{"formula": "Cs₂ZnBr₄", "sg": "Pnma, #62", "xc": "r2SCAN+rVV10", "number of 5p electrons per cesium atom in filled states": 6.0, "Cs 5p-band center vs. VBM (occupied states) [eV]": -6.61, "number of 3d electrons per zinc atom in filled states": 10, "Zn 3d-band center vs. VBM (occupied states) [eV]": -5.26, "number of 4p electrons per bromine atom in filled states": 5.7, "Br 4p-band center vs. VBM (occupied states) [eV]": -1.06}